Calculated properties

Ca$_2$Cu$_3$Ga (P6$_3$/mmc, hexagonal), (10-10) surface, 9.2-Å-thick slab
functional: r2SCAN
average nearest-neighbour interatomic distance: 2.645 Å
vertical distance between the film's topmost and bottommost nuclei: 8.093 Å
shortest interatomic distance d$_{min}$: 2.439 Å

Ba$_2$TaS$_2$Se$_2$ (I4/mmm, tetragonal), (100) surface, 9.5-Å-thick slab
functional: PBEsol
mean density of states in a window of roughly ±0.2 eV centred on E$_F$: 0.341 states/eV per atom

Y$_3$Pt$_2$Ni (P4/mmm, tetragonal), (101) surface, 13.0-Å-thick slab
functional: r2SCAN
surface energy γ: 1.45 J/m²

Zr$_8$C$_4$O$_3$ (C2/m, monoclinic), neutral O-site vacancy (site 1 of 2), cell size N$_{atoms}$ = 30
functional: r2SCAN+D3(BJ)-ATM
mean density of states in a window of roughly ±0.4 eV centred on E$_F$: 0.325 states/eV per atom

ordered Mg$_{0.4}$Zn$_{0.6}$S$_{0.2}$Se$_{0.8}$ (Cm, monoclinic), (010) surface, 4.0-Å-thick slab
functional: r2SCAN+SOC
remark: doubtful: it includes the strain energy of another functional's geometry
surface energy γ: 0.40 J/m²

InGa$_2$P$_3$ (Pmn2$_1$, orthorhombic), C replacing P (next to 1 Ga and 3 In), 1 of 12 replaced
functional: OFR2
ΔE$_{sub}$: 2.62 eV

ordered Hf$_{0.25}$Zr$_{0.75}$Sb$_{0.5}$P$_{0.5}$ (P3m1, trigonal), Br replacing P (next to 3 Hf and 3 Zr), 1 of 8 replaced
functional: TM
mean density of states in a window of roughly ±0.4 eV centred on E$_F$: 0.295 states/eV per atom

Y$_3$Bi$_2$S (P-3m1, trigonal), (10-10) surface, 14.6-Å-thick slab
functional: vdW-DF2
remark: doubtful: it includes the strain energy of another functional's geometry
surface energy γ: 1.03 J/m²